Simulation summary

Crystal  Symmetry  System  Theory  Remark  Result
α-quartz SiO2  P3221  Al on Si's site next to C on Si's site, in its lowest form at each charge  DD-r²SCAN  the supercell may bias an open shell's anisotropy; not checked against measurements  dE_f/dε for biaxial strain in the (001) plane, tension positive, q = 0 -16 meV/%; dE_f/dε for uniaxial stress ∥ [100] (ε > 0 in tension, q = 0, min. over orientations) -28 meV/%; strain sensitivity of the defect formation energy under [100] uniaxial tensile stress, signed maximum over orientations (q = 0) 31 meV/%
ZrHfO4  Pc  substitutional Sr on the Hf site complexed with substitutional W on the Hf site (SrHf–WHf), an ordered alloy, in its lowest form at each charge  DD-r²SCAN  the supercell may bias an open shell's anisotropy; not checked against measurements  rate of change of the formation energy with equibiaxial tensile strain in (001), charge -1, Fermi level at the top of the valence band -163 meV/%; dE^f/dε under [100] uniaxial tension, charge state -1, E_F = E_V -22 meV/%